| formula | symmetry | system | functional | ionization potential [eV] |
|---|---|---|---|---|
| lanthanum vanadium oxide (La<sub>3</sub>VO<sub>6</sub>) | Cmc2<sub>1</sub>, #36 | (100) face, top layer a half layer of O, then La, a half layer of O and LaVO<sub>2</sub>, from the bulk band edges | r2SCAN+U | 2.86 |